First-principles data

monoclinic Ag2 Se4 Tl2 U1 (C2/m, monoclinic) was studied in DFT-HSE06, where its net magnetic moment μ equals 0.22 μB/atom.

Within DFT-HSE06, a (11-20)-cut slab of Gd1 P1 Pt1 (slab thickness of about 10 Å) is found to have a net magnetic moment μ of 2.37 μB/atom.

Within GAM, orthorhombic Cr2 Fe6 Mn3 Mo1 (Immm, orthorhombic) (remark: doubtful) is found to have a net magnetic moment μ of 1.40 μB/atom.

Within DFT-HSE06, the (10-10) face of hexagonal Ag1 Gd1 Mg1 (P-62m, hexagonal) (13.2 Å thick) (remark: not the ground state) is found to have a net magnetic moment μ of 2.73 μB/atom.

Within DFT-HSE06, a (100)-cut slab of Mn1 Pt2 Zr1 (roughly 8 Å in thickness, outermost Mn sites occupied by Co) is found to have a net magnetic moment μ of 0.79 μB/atom.

A (0001)-cut slab of Al2 Cu2 Ni1 (thickness ≈ 10 Å, indices referred to the ordered cell, Mg substituted for the outermost Al) was studied in DFT-HSE06, where its net magnetic moment μ equals 0.19 μB/atom.

monoclinic Ni4 W1 (C2/m, monoclinic) was studied in r²SCAN+rVV10, where its net magnetic moment μ equals 0.50 μB/atom.

The (11-20) face of trigonal Cr1 K1 S2 (P-3m1, trigonal) (7.2 Å thick) was studied in DFT-HSE06, where its net magnetic moment μ equals 0.75 μB/atom.

Within DFT-PBEsol, tetragonal Pu1 Sb1 Te1 (P4/nmm, tetragonal) is found to have a net magnetic moment μ of 1.63 μB/atom.

Within PBEsol+SOC, the (010) face of orthorhombic Co5 V1 (Cmmm, orthorhombic) (10.5 Å thick) (remark: doubtful) is found to have a net magnetic moment μ of 0.79 μB/atom.

Within DFT-PBEsol, the (010) face of orthorhombic Co1 Ni2 Pt3 (Cmmm, orthorhombic) (11.4 Å thick) is found to have a net magnetic moment μ of 0.75 μB/atom.

Within BEEF-vdW, the (001) surface of EuH2 (Pnma) (10.4 Å film) is found to have a net magnetic moment μ of 2.33 μB/atom.

Within DFT (LDA), the (001) face of tetragonal Al3 Fe2 (I4/mmm, tetragonal) (7.1 Å thick) is found to have a net magnetic moment μ of 0.00 μB/atom.

Within HSEsol, orthorhombic Fe5 Ga1 Ge1 Mn1 (Amm2, orthorhombic) is found to have a net magnetic moment μ of 2.08 μB/atom.

Within DFT-PBEsol, the (110) face of tetragonal Fe2 Mn4 Ni3 Pt1 (P4mm, tetragonal) (6.0 Å thick) (remark: doubtful: the cells may be in different spin or electronic states, so their differences needn't come from the stated change) is found to have a net magnetic moment μ of 1.18 μB/atom.

The (101) face of tetragonal Al4 Co5 In1 (P4/mmm, tetragonal) (11.1 Å thick) was studied in DFT-r2SCAN, where its net magnetic moment μ equals 0.35 μB/atom.